DFT results

## Ca1 Mg8 Zn4 [I4/mmm]
DFT (r2SCAN) results
d<sub>NN</sub>(Zn–Zn): 2.75 angstrom
minimum magnesium–zinc bond distance d<sub>min</sub>: 2.83 angstrom
minimum calcium–magnesium bond distance d<sub>min</sub>: 3.39 angstrom

## Ca2 Li3 Pa1 S6 [C2/m]
r2SCAN shifted to the HSE06 gap results
long-wavelength limit of the optical refractive index n<sub>∞</sub>: 2.24
ε<sub>inf</sub>: 5.01
n(589 nm): 2.35
Δn(λ → ∞): 0.030
birefringence (λ = 589 nm): 0.030
Abbe's number: 15

## La3Au4Zn2 [C2/m]
DFT (r2SCAN) results
atomic volume: 23.6 Å^3/atom

## Ca4 P1 Si1 [P4/mmm]
DFT (r2SCAN) results
average Bader charge of Ca: 1.32 e
average Bader charge of Si: -2.88 e
average Bader charge of P: -2.40 e